Computed values

bare W(110) slab, surface W atom (bonded to 14 W; 2.2 Å below the surface's top heavy atom; one of 16 alike) by r²SCAN ΔSCF on r²SCAN+rVV10 geometries (remark: its lab check passed, but had no case like this) → core-level W 4f7/2 binding energy (from the Fermi level, calibrated to one measured line) 31.40 eV, core-level W 4f7/2 binding-energy shift (relative to the substrate's own line) 0.00 eV, initial-state part of the W 4f7/2 shift (relative to the substrate's own line) -0.04 eV, final-state (screening) part of the W 4f7/2 shift (relative to the substrate's own line) 0.04 eV
anatase TiO2 with 1 Ti replaced by Zr in a supercell of 8 formula units, (101) film at +2% biaxial strain, space group P1, the ideal anatase cell's axes by PBEsol on r²SCAN+rVV10 geometries (remark: this method missed its lab check) → optical permittivity along a 6.68, optical permittivity along b 6.30, optical permittivity along c 5.93
MgAl2O4 spinel (space group No. 227), boron at the magnesium position (BMg), with the pure elements as reservoirs by HSE06 (remark: a lower state may be missing; not checked against measurements) → formation energy with Fermi level in mid gap 2.59 eV, most stable charge with Fermi level in mid gap 1 e, formation energy with Fermi level at valence band top (charge +1) -1.00 eV, formation energy with Fermi level at valence band top (charge 0) 5.76 eV, formation energy with Fermi level at valence band top (charge -1) 12.56 eV
aqueous cleavage of the Zn-O bond of Zn(OH)(H2O)2-OIn(OH)2(H2O) (a cluster model of an oxide of In, Ga, Zn or Sn, such as IGZO or ITO) by oxalic acid, 3 further explicit waters, etchant at 1 mol/L, a path on which the metal first binds the new group by ωB97M-V/SMD//B3LYP-D4 (remark: this method missed its lab check; no saddle was found, so a constrained structure stands in for it; includes the metal's uptake of water; the metal may hold too few waters; forms with a further bridge, which can be much lower, were left out) → Gibbs energy of the third transition state relative to the separated reactants (Zn-O breaks, 25 °C) -58.3 kJ/mol
diamond-cubic Ge (space group No. 227), interstitial tantalum (Ta_i) diffusion, path: the lowest for long-range travel, charge +2 by r²SCAN (remark: this method missed its lab check) → migration volume (positive if pressure raises the barrier) 14.7 Å³, slope of the migration barrier with tensile biaxial strain in the (001) plane -86 meV/%, slope of the migration barrier with tensile strain under uniaxial stress along [110] (minimum over orientations) -51 meV/%, slope of the migration barrier with tensile strain under uniaxial stress along [110] (maximum over orientations) -33 meV/%
hydroxylated monoclinic HfO2(001), with 7.6 bridging OH per nm², reaction O-H* + GaMe3 → O-GaMe2* + CH4 (first ligand exchange), 1.06 nm² cell by HSE06-D3(BJ)//r²SCAN+rVV10 (remark: r2SCAN+rVV10 missed its lab check on barriers) → activation barrier (from the adsorbed state) 0.66 eV, transition-state energy (relative to the separated reactants) -0.58 eV, reverse barrier (from the adsorbed products) 0.91 eV, overall barrier (largest rise from any state to a later one, desorption included) 0.66 eV
Ga-doped Si3Ge (P-4m2, 2.08% of Si sites substituted, 7.5×10²⁰ cm⁻³), ordered alloy, periodic array of neutral dopants, site beside 2 Si and 2 Ge, at the undoped r2SCAN lattice, site symmetry mm2, no spin-orbit coupling by r²SCAN (remark: not checked against measurements; another form is close in energy, and other methods may prefer it) → band velocity relative to the undoped band's (corrected for the array's band folding, at the Fermi surface) 0.99, spectral weight kept by the unfolded band (at the Fermi surface) 92 %, share of the band on Ga (at the Fermi surface) 4.9 %, share of the band on the replaced atom before doping (at the Fermi surface) 1.4 %
Mo(110)-(2×1) with 0.5 ML of O in threefold hollow sites, C atom (bonded to 3 H and C) of intact adsorbed MeCHO, coverage 0.89 per nm² by PBEsol ΔSCF on r²SCAN+rVV10 geometries → core-level C 1s binding energy (from the Fermi level, calibrated to one measured line) 284.23 eV
reaction AuF3(g) → AuF2(g) + F(g) by ωB97M-V//ωB97X-D3(BJ) (remark: not checked against measurements) → bond dissociation energy at 0 K 1.73 eV
InGaZnO4 in the amorphous phase, O atom (bonded to 1 In, 1 Ga and 1 Zn; 3.90 Å from the defect) at interstitial H (charge +1; as a hydroxyl; nearest metals Ga at 2.4 Å, Ga at 2.6 Å, In at 2.7 Å, In at 2.8 Å and In at 2.8 Å) by LAK on r²SCAN geometries (remark: such values missed their lab check; a learned potential made the glass) → quadrupole coupling C_Q of ¹⁷O -5.28 MHz
GaCl3/H/Si0.5Ge0.5(100)-(2×1) with 1 ML H, i.e. one H per surface dimer atom, coverage 0.82 per nm², intact by r²SCAN+rVV10 (remark: not checked against measurements; one random arrangement of the alloy; counts from the monomer, though the vapour can be largely dimers; at best metastable, as a reacted form is lower in r2SCAN+rVV10) → adsorption energy (negative if bound) -0.77 eV
O-vacancy defect in an a-In-Ga-O film composition of In:Ga = 1:1 (atomic), 180-atom sample no. 5, Fermi level at the conduction band minimum, against ½O2 by HSE06 (relaxed in HSE06) (remark: a learned potential made the glass; not checked against measurements) → lowest formation energy plus long-range migration barrier (charge +2) 3.08 eV
gaseous Mo(MeCp)(CO)2, name: dicarbonyl(methylcyclopentadienyl)molybdenum by PBE0-D3(BJ)//ωB97X-D3(BJ) (remark: not checked against measurements) → vertical electron affinity 1.33 eV, adiabatic electron affinity 1.56 eV, anion vertical detachment energy 1.85 eV
free-standing GeO2(100) (α-PbO2-type parent phase, Pbcn, No. 60, thickness of 5 cation layers), indexed on a 4.3 × 5.3 × 4.8 Å cell, bare by r²SCAN+rVV10 (remark: the same calculation in HSE06 missed its lab check; the k-mesh can miss a band edge) → ionisation energy (from the bulk band edge, mean of both faces) 9.29 eV
Si-terminated TaSi2(10-12) slab with Sb substituted at one Si site 0.4 Å below the surface by rev-vdW-DF2 → height of Sb above the clean surface's top atoms 0.10 Å, displacement of Sb from the lattice site 0.47 Å, distance from Sb to the nearest Si 2.81 Å, distance from Sb to the nearest Ta 2.91 Å, Bader charge of Sb -0.29 e, largest displacement of a host atom 0.05 Å
Si(100)-(2×1), with one H on each dimer atom, reaction Si-H* + HfCp2Me2 → Si-Me* + HfH(C5H5)2Me (HfCp2Me2 = bis(cyclopentadienyl)dimethylhafnium), 1.18 nm² cell by optB88-vdW//r²SCAN+rVV10 (remark: r2SCAN+rVV10 missed its lab check on barriers) → activation barrier (from the adsorbed state) 1.12 eV, transition-state energy (relative to the separated reactants) 0.41 eV